Nb3W2Mo4 [P-3m1] by r²SCAN => volumetric mass density 11.63 g/cm^3, energy relative to the most stable decomposition products 9 meV/atom, cohesive energy 6.52 eV per atom, DOS at EF 0.45 per eV per atom